First-principles data

According to WC, LiFeMnO4 (space group Imma) (remark: doubtful: it includes the strain energy of another functional's geometry) has an enthalpy of formation of -1.64 eV/atom.
According to r²SCAN, In2GaAlO6 (space group P-6m2) has an enthalpy of formation of -2.26 eV/atom.
At the MACE-MPA-0 (machine-learned potential) level, Al5P3N2 (space group R3m) shows an enthalpy of formation of -0.69 eV/atom.
According to r²SCAN, GeSi5 (space group Imm2) (remark: doubtful: it includes the strain energy of another functional's geometry) has an enthalpy of formation of 0.01 eV/atom.
According to PET-OMat-S (machine-learned potential), Pt5InAs (space group P4/mmm) has an enthalpy of formation of -0.34 eV/atom.
According to PBE+D4, InGaAl2Sb4 (space group Pm) has an enthalpy of formation of -0.07 eV/atom.
At the r²SCAN level, ZnTiWO6 (space group Cm) (remark: doubtful: it includes the strain energy of another functional's geometry) shows an enthalpy of formation of -2.44 eV/atom.
At the MACE-MPA-0 (machine-learned potential) level, SnGe3O8 (space group C2/m) shows an enthalpy of formation of -1.76 eV/atom.
According to GGA-PBE, Sr2TiMoTe6 (space group P-3m1) has an enthalpy of formation of -0.76 eV/atom.
According to GGA-PBEsol, NbVC (space group P4/nmm) has an enthalpy of formation of -0.52 eV/atom.
At the LDA level, BaCaHf2O6 (space group P4mm) (remark: doubtful: it includes the strain energy of another functional's geometry) shows an enthalpy of formation of -3.62 eV/atom.
According to PET-OMat-S (machine-learned potential), TiSi2N4 (space group I-42d) has an enthalpy of formation of -1.09 eV/atom.
At the MACE-MPA-0 (machine-learned potential) level, ordered Ga0.75Al0.25N (space group C2/m) shows an enthalpy of formation of -0.32 eV/atom.
According to GGA-PBE, MgZnSiO4 (space group I2_12_12_1) (remark: doubtful: it includes the strain energy of another functional's geometry) has an enthalpy of formation of -2.36 eV/atom.
According to PBE+D3(BJ), Li3Cl2F (space group I4/mmm) (remark: doubtful: it includes the strain energy of another functional's geometry) has an enthalpy of formation of -2.25 eV/atom.
At the SevenNet-l3i5 (machine-learned potential) level, CsLuCl4 (space group R-3m) shows an enthalpy of formation of -2.14 eV/atom.